FeNi3S4 [P-43m], V_Fe (q = 0) center, 32-atom cell by hybrid DFT (HSE06) (remark: doubtful) => total spin moment m_s of the cell 4 Bohr magnetons, maximum spin magnetic moment on a single atom 3.036 Bohr magnetons
HfSn3S4Se4 [Cm] by HSE06+D3 => cell length a 12.53 angstrom, b-axis length 7.454 angstrom, c 6.458 angstrom, density ρ 5.389 g/cc, average distance from each atom to its closest neighbor 2.570 angstrom, angle between the a and c axes of the conventional cell 90.04 °
uranium dialuminide [Fd-3m], Lu_U center, 1 in 8 by DFT (LDA) => electronic density of states near the Fermi level (within about 0.4 eV) 1.788 states/eV per atom, spin polarization near the Fermi level 36.14 %, total spin moment m_s of the cell 13.94 Bohr magnetons, maximum spin magnetic moment on a single atom 1.712 Bohr magnetons
BaMgGe [P213], Mg_i (q = 0) center, 24-atom cell, from the pure elements by hybrid DFT (HSE06) (remark: doubtful: it includes the strain energy of another functional's geometry) => E_f 2.26 eV
BaAl2Se4 [Cccm] by DFT (LDA) => hole eff. mass (directional harmonic avg.) 0.680 mₑ
ZrTiV4Ge4 [P4/m] by DFT (r2SCAN) => density ρ 6.941 g/cc, average distance from each atom to its closest neighbor 2.552 angstrom, cell length a 6.757 angstrom, c 3.319 angstrom, mean interatomic distance between titanium and its 4 nearest neighbouring atoms 2.597 angstrom, mean interatomic distance between zirconium and its 4 nearest neighbouring atoms 2.687 angstrom
MoIr2Co [I4/mmm], H_i (q = 0) center, 32-atom cell by DFT (r2SCAN) => largest displacement magnitude among host-lattice atoms 0.086 angstrom
Zr3GaN [Cmcm] by DFT (r2SCAN) => E_form -1.20 eV per atom
CaNi4Sb2(100) surface [P42/mnm], 7.5 Å film by DFT (r2SCAN) => electronic density of states near the Fermi level (within about 0.2 eV) 0.900 states/eV per atom
YScInAl [F-43m] by v2-sregTM => electronic density of states near the Fermi level (within about 0.2 eV) 0.457 states/eV per atom
Ru2PtAl3(100) surface [Cmmm], 8.4 Å film by DFT (r2SCAN) => work function Φ 4.85 eV
Sr2InSn [P21/m], Hf_Sr center (next to 4 In and 3 Sn), 1 in 16 by SOGGA (remark: doubtful: it includes the strain energy of another functional's geometry) => substitutional energy 1.94 eV
Fe2Pd6Cu(100) surface [Fmmm], 3.9 Å film by DFT-PBEsol => average distance from each atom to its closest neighbor 2.492 angstrom, distance between the top and bottom atomic planes of the slab 1.968 angstrom, smallest interatomic separation 2.464 angstrom
V4Rh(001) surface [C2/m], 15.7 Å film by hybrid DFT (HSE06) (remark: doubtful: it includes the strain energy of another functional's geometry) => surface formation energy 3.05 J m⁻²
KGeTe3 [P-1], (001) surface, 13.0 Å film by DFT (r2SCAN) => surface formation energy 0.24 J m⁻²
Ga6Te2Se3S [Cm] by PET-OMAD-S+D3(BJ) (machine-learned potential) (remark: without LO-TO splitting) => top zone-centre optical mode 311 cm^-1